{"compound": "SrLaPt8B2", "space_group": "P6/mmm", "method": "DFT-r2SCAN", "resistivity times mean free path along worst axis [×10⁻¹⁶ Ω m²]": 27.8}
{"compound": "HfPd7Sb2", "space_group": "I4/mmm", "method": "DFT-r2SCAN", "electrons per atom (filled shells, Sb 5p)": 3.3, "band centre from the Fermi level (filled shells, Sb 5p) [eV]": -4.23}
{"compound": "RbNbOBr2Cl2", "space_group": "C2", "method": "r2SCAN+rVV10", "distance to the next valence band [eV]": 0.21}
{"compound": "NaTl2TiCl6", "space_group": "P-1", "method": "r2SCAN+U+rVV10 shifted to the HSE06 gap", "refractive index at long wavelengths": 1.92, "electronic permittivity": 3.70, "refractive index at 589 nm": 1.98, "birefringence at long wavelengths": 0.009, "birefringence at 589 nm": 0.011, "Abbe number": 24}